Simulation summary

formula  space group  functional  electron Fröhlich coupling constant  e⁻ polaron binding energy [meV]  electron polaron effective mass [m0]  average LO phonon energy [meV]
Ca5Te3O14  Cmce  DFT (r2SCAN)  2.91  152  0.95  50